DFT results

| crystal | symmetry | functional | remark | E − E(P4/mmm) [meV atom⁻¹] |
|---|---|---|---|---|
| wurtzite InAs | P63mc | SCAN | doubtful: it includes the strain energy of another functional's geometry | -447.1 |
| Sr2PbTiO6 | I4/m | LDA | doubtful: it includes the strain energy of another functional's geometry | -59.53 |
| ordered Mg0.5Zn0.5O | R-3m | rSCAN | doubtful: it includes the strain energy of another functional's geometry | 3.87 |
| NiFe | Pm-3m | PET-OMat-S (machine-learned potential) | - | 143.9 |
| LiCuH2 | P63/mmc | r2SCAN+D3(BJ) | doubtful: it includes the strain energy of another functional's geometry | 74.31 |
| CdZnO2 | R-3m | PBE | - | -64.08 |